[r2SCAN] Cd2HfSiO6 [P2_1/c]: incompressibility = 226 GPa